Calculated properties

| formula | system | method | remark | result |
|---|---|---|---|---|
| amorphous HfO₂ with 6.7 OH/nm² after O-H* + Ru(dmpd)2 → O-Ru(dmpd)* + Hdmpd | reaction Ru(dmpd)* + H2 → RuH(dmpd)* + H* (with that H on an atom that held the fragment), 1.19 nm² cell | r2SCAN+rVV10 | not checked against measurements; one patch of a glass that a learned potential made; the precursor's own reaction is doubtful | transition-state energy relative to the adsorbed state 0.92 eV; TS energy relative to separated reactants 0.52 eV |
| TiN(111) covered by a full O layer sitting where the next N layer would be, one-third H-terminated, with the O-WCl₄* formed by O-H* + WCl₅ → O-WCl₄* + HCl | H2 adsorbed, 0.93 nm² cell | r2SCAN+rVV10 | the precursor's own reaction is doubtful | nearest-neighbour distance from the molecule's H to surface W 2.10 Å; maximum H-H bond elongation in the molecule upon adsorption 4 %; net Bader charge of the adsorbed molecule 0.04 e |